Computed values

Within r2SCAN, MnHfO3 (R-3) is found to have a ΔEf of -2.99 eV/atom.

WMo2Te6 (Cm) was studied in the study of doping limits (r2SCAN+rVV10, against HSE06's band edges), where its p-type doping limit relative to the valence band maximum equals -1.03 eV and its n-type Fermi-level pinning position below the conduction band edge equals -0.59 eV.